DFT results

According to rev-vdW-DF2, the band of the O-H stretch of weakly hydrogen-bonded OH bonded to Si (the lower in wavenumber of 2 such; 3 modes per cell) at the reacting site before the step O-SiMe3* + BCl3 → O-BCl2* + SiMe3Cl (earlier: SiMe3(NMe2) binds at O-H and loses NMe2 as HNMe2) on hydroxylated α-cristobalite SiO2(101) (single silanols, 4.9 OH/nm²) (1.6 nm² cell) has a mean length of the stretching bonds of 0.981 Å.